Computed values

## clean silicon(001)-2×1 with its top two layers of germanium, reaction PH3(g) → PH2* + H* (dissociative adsorption) at the two atoms of one dimer (bare Ge and bare Ge), lateral cell area of 2.36 nm²
HSE06-D3(BJ)//r²SCAN+rVV10 results
remark: not checked against measurements
adsorption energy before reaction (negative if bound): -1.18 eV
reaction energy (from the separated reactants to the product): -1.60 eV

## a single Ru adatom on Ru(0001) with Cr in a quarter of its top layer
r²SCAN+rVV10 results
remark: this method missed its lab check on metal adatoms; functionals disagree on its spin; the added element's arrangement is assumed
adsorption energy from the free atom (negative if bound): -5.245 eV

## amorphous InGaZnO4 of low density (5.53 g/cm³), Zn atom (neighbours O at 1.98, 2.03 and 2.09 Å; H at 1.71 Å; nearest metal Zn at 3.02 Å; 1.71 Å from the defect) at an O vacancy holding one H (charge -1; as H on metal; the missing O was bonded to 1 In, 1 Ga and 1 Zn; nearest metals Zn at 1.8 Å, In at 2.4 Å, Ga at 2.8 Å, In at 2.9 Å and Zn at 3.0 Å)
LAK ΔSCF on r²SCAN geometries results
remark: not checked against measurements; a learned potential made the glass; metals trap two of the electrons, and in HSE06 such forms are almost never as stable as charge +1; includes a lasting rearrangement of the glass; without the cell's charged background, about 0.2 eV higher per unit of positive charge
core-level Zn 2p binding-energy shift (relative to its element's mean in the defect-free film): 0.40 eV

## isolated slab with 8 metal-atom layers built from bulk ferroelectric Pca21 ZrO2 in the (101) orientation, bulk polarization along c, 1×2 supercell, F⁻ bound to the positive termination and F in place of O on the negative one, 3 of each per 74 Å² cell
LDA on r²SCAN+rVV10 geometries results
remark: not checked against measurements; includes the effect of the field from its faces' net charge
excess energy per surface area (mean of both faces, relative to the crystal and free HF and H2O at 0 K): 0.926 J/m²
energy relative to the bulk monoclinic (P21/c) phase and free HF and H2O at 0 K: 308.1 meV per cation
energy change from the bare film (per pair of charges put on the faces, taking up HF and giving off H2O, negative if favorable): -3.383 eV

## wurtzite GaN (space group P63mc), Cd on Ga's site next to a vacancy of N, net spin 1 μB at charge +1 and 0 μB at charge 0
DD-r²SCAN results
remark: one charge is never the lowest (negative U); from an extrapolated curve; such barriers missed their lab check, and real ones can be far lower
classical capture barrier from the configuration-coordinate curves (hole capture at charge 0): 0.01 eV

## amorphous TiO2 with 4.1 OH per 100 Å² of surface, MoO2Br2 adsorbed, slab cell with a surface area of 1.46 nm²
ωB97M-V//r²SCAN+rVV10 results
remark: not checked against measurements; one patch of a glass that a learned potential made
molecular adsorption energy (negative if bound): -1.38 eV

## gas-phase dissociation ZrCl2(OEt) → ZrCl(OEt) + Cl
r²SCAN-D4//ωB97X-D3(BJ) results
remark: not checked against measurements; a ground state's spin is unsure
bond dissociation energy at 0 K: 5.40 eV

## hydroxylated monoclinic HfO2(001), with 7.6 bridging OH per nm², Cl atom (in Cl4Ta; bonded to Ta, and to Hf of the surface) of the adsorbed product of the step O-H* + TaCl5 → O-TaCl4* + HCl, coverage 0.95 per nm²
r²SCAN ΔSCF on r²SCAN+rVV10 geometries results
remark: its lab check passed, but had no case like this; the product may have lower forms
core-level Cl 2p3/2 binding energy (from the vacuum level of the adsorbate-free surface, calibrated to one measured line): 203.89 eV

## 3-atom Al cluster on the bare (001) surface of tetragonal, β-Mo2N-type W2N, lowest-energy 2D structure, lying flat
GGA-PBEsol results
remark: the surface is metastable, as it has a lower form
shortest Al-Al distance within the cluster: 2.91 Å
shortest distance to a surface N atom: 1.95 Å
net Bader charge on the cluster: 2.23 e
net Hirshfeld spin moment on the cluster: 0.0 μB
adhesion energy against the free cluster frozen in this shape (positive if bound): 9.93 eV

## amorphous Ga2O3, Ga atom (bonded to 5 O; 2.35 Å from the defect) at interstitial H (charge +1; as a hydroxyl; nearest metals Ga at 2.3 Å, Ga at 2.6 Å, Ga at 2.7 Å, Ga at 2.8 Å and Ga at 2.9 Å)
r²SCAN results
remark: such values missed their lab check; a learned potential made the glass; includes a lasting rearrangement of the glass
quadrupole coupling C_Q of ⁷¹Ga: 16.2 MHz
field-gradient asymmetry η: 0.78

## clean Mo(110), reaction MoCp2H2 → MoH(C5H5)2* + H* (MoCp2H2 = bis(cyclopentadienyl)dihydridomolybdenum), 1.12 nm² periodic slab, gas held at 10 Pa
transition-state theory on rev-vdW-DF2//r²SCAN+rVV10 results
remark: this method missed its lab check on sticking probabilities; a lower path may exist; the adsorbed molecule has a nearly broken bond; the saddle may be that of another motion
Arrhenius activation energy of the reaction from the adsorbed state (250 °C): 0.28 eV
log10 of the rate constant of the reaction from the adsorbed state in s⁻¹ (250 °C): 10.2

## 4H-SiC (space group No. 186), B interstitial (B_i), 4H polytype, charge 0, spin 1/2, about Cs symmetry, nucleus: Si with 3 C at 1.86 to 1.89 Å and 1 B at 1.90 Å, 2.57 Å from the atom with the most spin
PBEsol on HSE06 geometries results
remark: this charge is never the stable one
net spin on the atom (in its Voronoi cell): 0.065 electrons

## one adsorbed Mo atom on an Nb(100) substrate
GGA-PBEsol results
remark: the same calculation in r2SCAN+rVV10 missed its lab check on metal adatoms
adsorption energy from the free atom (negative if bound): -6.969 eV

## amorphous In-Ga oxide (In:Ga = 1:1), In atom (bonded to 5 O; 3.45 Å from the defect) at interstitial H (charge +1; as a hydroxyl; nearest metals In at 2.7 Å, In at 2.7 Å, In at 2.9 Å, Ga at 2.9 Å and In at 3.0 Å)
LAK on r²SCAN geometries results
remark: such values missed their lab check, which had only other elements; a learned potential made the glass
quadrupole coupling C_Q of ¹¹⁵In: 219 MHz

## wurtzite Al0.75Sc0.25N with 16.7% Y on the cation sublattice, (0001) film, equibiaxial strain -1%, one SQS realization (Al28Sc12Y8N48), single polarization domain
r²SCAN results
remark: not checked against measurements
elastic constant C11: 268 GPa
elastic constant C12: 146 GPa
elastic constant C13: 128 GPa
elastic constant C33: 211 GPa
elastic constant C44: 82 GPa

## regular arsenic-arsenic bond near the interface of Al2O3 with the arsenic-terminated (001) face of In0.5Ga0.5As, 1.2 Å into the In0.5Ga0.5As from interface 2, the lower As-terminated (001) face of In0.5Ga0.5As against Al2O3, total charge 0, reaction: As-As + H2O → As-OH + H-As
r²SCAN results
remark: one path at one site in one model; an end point may not be fully relaxed; the path dips below its start; not checked against measurements
energy of the initial state relative to the neutral site alone and H2O in the gas: -0.21 eV

## gas-phase dissociative electron attachment e⁻ + Ta(iPr)Cl4 → Ta(iPr)Cl3⁻ + Cl
r²SCAN-D4//ωB97X-D3(BJ) results
remark: not checked against measurements
thermochemical threshold energy at 0 K: 2.68 eV

## TaC (space group No. 225), molybdenum impurity atoms dissolved, rich conditions defined by equilibrium with the elemental solids or by vacancy formation energies falling to zero, other intermetallic or compound phases disregarded
optB86b-vdW on r²SCAN geometries results
remark: not checked against measurements
equilibrium activation energy of diffusion as an interstitial, from its most stable site (Ta-rich): 10.44 eV
equilibrium activation energy of diffusion as an interstitial, from its most stable site (C-rich): 11.04 eV

## isolated slab with 6 metal-atom layers built from bulk ferroelectric Pca21 Hf0.5Zr0.5O2 in the (001) orientation, polar axis c, Hf and Zr in alternate planes, at +3% biaxial strain, with 1 × (OH⁻ added on the positive face and H⁺ added on the negative face) per 28 Å² cell
r²SCAN+rVV10 results
remark: not checked against measurements
mean bond length of OH bound to 2 cations (at the polarization's positive face): 2.30 Å
mean Bader charge of OH bound to 2 cations (at the polarization's positive face): -0.72 e

## amorphous InGaZnO_x (In/Ga/Zn molar ratio 2/2/1), O atom (neighbours Ga at 1.84 Å (which has 4 O), Ga at 1.90 Å (5 O), In at 2.34 Å (6 O)), pristine structure from quench run 1, 1 eV line broadening, absolute energy scale set by the measured peak of ZnO
r²SCAN with half a core hole results
remark: not checked against measurements; a learned potential made the glass
peak cross-section of the O K-edge absorption (1st of 2 peaks): 1.03 Mb
peak cross-section of the O K-edge absorption (2nd of 2 peaks): 1.20 Mb

## gaseous VO2Cl⁺, doublet, cation of: chlorodioxovanadium
ωB97X-D3(BJ) results
zero-point energy: 0.184 eV

## the gas-phase reaction BCl2(NHtBu) → BCl2(NH2) + Me2C=CH2
CCSD(T)//PBE0-D3(BJ) results
remark: not checked against measurements
reaction enthalpy at 298 K: 64.6 kJ/mol

## one Sb atom on free-standing pristine monolayer 1H-MoS2
rev-vdW-DF2 on r²SCAN+rVV10 geometries results
remark: not checked against measurements
barrier to pass through the sheet from where it lands: 6.07 eV

## BMe3 adsorbed on bare α-Al2O3(0001), molecularly adsorbed at 0.73 per nm²
rev-vdW-DF2//r²SCAN+rVV10 results
remark: not checked against measurements
adsorption energy (negative if bound): -0.78 eV